First-principles data

| Crystal | Symmetry | System | Theory | Result |
|---|---|---|---|---|
| ordered In0.5Al0.5N | P3m1, No. 156 | - | PBEsol | lowest ω_opt(Γ) (< 0 if imaginary) 66.37 cm-1; mean κ_lat (T = 300 K) 60.06 W/mK; basal-plane (⊥ c) lattice thermal conductivity at room temperature 73.03 W/mK; lattice thermal conductivity parallel to c (300 K) 34.13 W/mK; directionally averaged lattice thermal conductivity at room temperature without isotope scattering 60.39 W/mK |
| fluorite-type TiH2 | - | at 4 GPa | PET-OMAD-S (machine-learned potential) | lowest ω_opt(Γ) (< 0 if imaginary) 1230 cm-1 |